Computed values

WSi7C8 [#6], nitrogen-on-carbon substitution (N(C)) (site 2 of 8), 1/16 substitution by r²SCAN -> density of states within about 0.4 eV of the Fermi level 0.149 states/eV per atom
CaTlBr3, indium-on-calcium substitution (In(Ca)) in a sheet, 1/6 substitution by PBEsol -> substitution energy 4.38 eV
TaW2(001) slab [#12], 6.1 Å thick by N12 (remark: doubtful: it includes the strain energy of another functional's geometry) -> surface energy 3.76 J/m2
Ti2Pt2GaSb [#122], vanadium-on-titanium substitution, 1/8 substitution by PBEsol -> net spin moment of the cell 1 μB, largest spin moment on one atom 1.128 μB
Cu3InTiSe4 [P-43m] by HSE06 (remark: doubtful) -> hole mass (harmonic mean over directions) 6.030 m_e
Hf4BN3 [#221], neutral boron vacancy defect (Vac(B)), 32-atom host supercell by r²SCAN -> mean outward shift of the defect site's first shell of neighbours 0.038 Å, largest shift of a host atom 0.038 Å
Ti4TaW13 [#8], distant dopant pair by HSE06 (remark: doubtful: it includes the strain energy of another functional's geometry) -> interaction energy of the pair (negative for attraction) 0.036 eV
Pd4CuAl3(110) slab [#123], 4.3 Å thick by HSE06 -> work function 4.65 eV
Sc3Ni2In4 [#174], lead-on-indium substitution (Pb(In)) (11-fold site), 1/12 substitution by r²SCAN+rVV10+SOC -> density of states within about 0.4 eV of the Fermi level 0.364 states/eV per atom
In2PAs [#156], neutral indium vacancy defect (Vac(In)), 36-atom host supercell by r²SCAN -> mean outward shift of the defect site's first shell of neighbours 0.132 Å, largest shift of a host atom 0.648 Å
Ca5ZnO6 [#12] by HSE06 -> volume 13.1 Å³/atom
Rb2Mg3GeP4 [#21], carbon-on-phosphorus substitution (C(P)), 1/16 substitution by PBEsol -> net spin moment of the cell 1 μB, largest spin moment on one atom 0.395 μB
Pd2NiAg3Sn2 [#6], platinum-on-palladium substitution (Pt(Pd)) (site 2 of 2), 1/8 substitution by PBEsol -> substitution energy 0.19 eV
AlB2N3, nanosheet by r²SCAN+D3(BJ)-ATM -> ionization energy 5.65 eV
CdZn4O5 [I-4] by PBEsol (remark: doubtful: the gap is so narrow that the bands may be inverted) -> mean electron mass 0.06 m_e
PtNi5Al6 [#123] by HLE17 -> density of states within about 0.4 eV of the Fermi level 0.341 states/eV per atom